Simulation summary

HLE17 predicts that the Co_Ru defect in ZrRuIrAl (#216) (1 in every 8 substituted) has a net spin moment of the cell of 1.05 μB and a largest spin moment on one atom of 1.463 μB.

N12 gives the Co_Ag defect in AgNCO (#11) (1 in every 8 substituted) a net spin moment of the cell of 2 μB and a largest spin moment on one atom of 1.847 μB.

DFT (LDA) predicts that the Cu_Mg defect (site 2 of 2) in ordered Mg0.4Cd0.4Hg0.2S (#1) (1 in every 6 substituted) (remark: doubtful) has a net spin moment of the cell of 0.140 μB and a largest spin moment on one atom of 0.045 μB.

r2SCAN+rVV10 gives the Pt_Sc defect in wolframite-type scandium tantalate (#13) (1 in every 4 substituted) a net spin moment of the cell of 1 μB and a largest spin moment on one atom of 0.562 μB.

DFT (LDA) predicts that the v_Ga^0 defect (site 6 of 6) in Ga6Se5S (#156) (36-site supercell) (remark: doubtful) has a net spin moment of the cell of 0.001 μB and a largest spin moment on one atom of 0.000 μB.

DFT (r2SCAN) gives the Bi_Mo defect (site 2 of 2) in Zn3Mo2O9 (#11) (1 in every 4 substituted) a net spin moment of the cell of 1 μB and a largest spin moment on one atom of 0.222 μB.

optB88-vdW gives a neutral Zr interstitial in Cs2ZrCl6 (Fm-3m) (36-atom cell) (remark: doubtful: the moment doesn't fit the electron count, so bands are partly filled on this k-mesh) a net spin moment of the cell of 2.152 μB and a largest spin moment on one atom of 1.390 μB.

r2SCAN+D3(BJ) gives the C_N defect (4-fold site) in NaLi2H3N2 (#6) (1 in every 8 substituted) a net spin moment of the cell of 1 μB and a largest spin moment on one atom of 0.188 μB.